chalcopyrite CuInTe₂, substitutional gallium impurity at the copper site, 1 in 8 / PBEsol / calculated occupied-unoccupied gap: 0.000 eV
rhombohedral Cs1 La1 Te2 [#166] / r2SCAN / a: 4.769 Å / unit cell dimension c: 26.76 Å
monoclinic Ge3 Ni2 O8 [#12], (110) surface plane, 14.6 Å film / r²SCAN+rVV10 / net magnetic moment μ: 0.31 μB/atom
tetragonal Ga12 Sc3 Zr1 [#123], substitutional niobium impurity at the scandium site (site 2 of 2), 1 in 6 / HSE06 / density of states within about 0.4 eV of the Fermi energy: 0.327 states/eV per atom
rhombohedral Mn3 S8 Y3 [#166] / PBEsol+DMFT (remark: not the ground state) / maximum long-time d-shell magnetic moment in the paramagnetic phase: 4.456 Bohr magnetons / maximum instantaneous local moment of a d shell: 4.508 Bohr magnetons
cubic Mo1 Ti3 [#225] / revTPSS (remark: doubtful: it includes the strain energy of another functional's geometry) / ΔE_mix vs. Im3̄m Mo and Im3̄m Ti: -78.26 meV per atom
tetragonal Co3 Mn4 Rh1 [#139], (100) surface plane, 10.1 Å film / BEEF-vdW / E_vac − E_F: 4.70 eV
CaZnOS [P63mc], (11-20) surface, 5.6 Å film / PBEsol / electron affinity: 2.46 eV